3R-moly disulfide, platinum replacing molybdenum (Pt_{Mo}) by DD-RSH-CAM (remark: spin-orbit coupling matters here, and is left out; less sure for a partly filled d or f shell; a charge may not be stable) -> double acceptor level (−1/−2) above Ev 1.14 eV, double acceptor level (−1/−2) below Ec 0.18 eV